{"compound": "filled β-Mn-type Mo3Pt2N", "method": "r2SCAN", "nearest neighbours (Mo–N) [Å]": 2.15, "nearest neighbours (Pt–Pt) [Å]": 2.60}
{"compound": "monoclinic YTaO4", "space_group": "P2_1/c, #14", "method": "r2SCAN shifted to the HSE06 gap", "refractive index at 589 nm (along b)": 2.06, "refractive index at 589 nm (at 32° from c)": 2.06, "refractive index at 589 nm (at 52° from a)": 2.17}
{"compound": "monoclinic ZnHf6N3", "space_group": "P2_1/m, #11", "method": "r2SCAN", "states at the Fermi level per eV per atom of its element (Zn 3d)": 0.021, "states at the Fermi level per eV per atom of its element (Hf 5d)": 0.59, "states at the Fermi level per eV per atom of its element (N 2p)": 0.088}
{"compound": "rhombohedral Li4Ti3S8", "space_group": "R-3m, #166", "method": "r2SCAN", "energy of formation [eV per atom]": -1.50}